Computed values

GGA-PBEsol predicts that a neutral missing Ti atom (site 3 of 3) in AlCu2Ti (space group P4mm) (48 atoms per supercell) has a density of states within about 0.4 eV of the Fermi level of 0.567 states/eV per atom.

r²SCAN predicts that a Si-for-C substitution (next to 4 Ta and 2 W) in TiW3Ta2C6 (space group P4mm) (1 out of 24) has a lattice constant a of 3.124 Å, a lattice constant c of 13.31 Å, a mean distance from the doped site to its 6 nearest neighbours of 2.403 Å and a change in volume per atom of 2.400 %.

HSE gives a neutral Te vacancy in Pb4S2SeTe (space group Pm) (32-atom cell) a calculated widest gap near the Fermi level of 0.288 eV and a calculated gap between filled and empty levels of 0.022 eV.

DFT-LDA gives VTeSe4 (space group C2/m) a density of states within about 0.2 eV of the Fermi level of 0.534 states/eV per atom, a spin polarisation near the Fermi level of 83.48 % and a largest spin moment on one atom of 1.199 μB.